When a (210) slab of monoclinic WNiB2 (P2_1/m) (non-spin-polarized) is calculated with r²SCAN, the E_vac − EF is 5.02 eV.

When orthorhombic ZnGeSbP (P222_1) is calculated with r²SCAN+rVV10, the E_f is -0.12 eV atom⁻¹.

When LaTiO3F (Pnma) is calculated with r²SCAN, the density ρ is 5.24 g cm⁻³, the energy relative to the most stable decomposition products is -11 meV per atom and the energy of cohesion is 6.80 eV atom⁻¹.

We ran r²SCAN+rVV10 on tetragonal CsAuIBr2 (I4/mmm) and found that its electron DOS mass is 1.54 m₀, its lightest principal electron mass is 0.16 m₀, its interband spacing to the next-higher band at the electron band edge is 2.74 eV, its valence-band DOS effective mass is 0.89 m₀, its hole effective mass in the lightest direction is 0.16 m₀ and its mh* along the heaviest direction is 1.38 m₀.